Computed values

orthorhombic Ga3As2Sb (Imm2), (100) in-plane biaxial strain of -3% by DFT (PBEsol) => E_strained − E_unstrained 19.64 meV/atom, half-trace of the in-plane stress tensor (compression negative) -4.265 GPa
RuIr3O8 (R-3), +3% biaxial strain in the (11-20) plane by MACE-MPA-0 (machine-learned potential) => E_strained − E_unstrained 24.12 meV/atom, half-trace of the in-plane stress tensor (compression negative) 12.19 GPa